Compound & Case & Method & Electronic density of states near the Fermi level (within about 0.2 eV) [states/eV per atom] \\
\hline
RuNi & (101) film, about 8 Å thick ({111} on the underlying cubic axes) & LDA (VWN) & 1.509 \\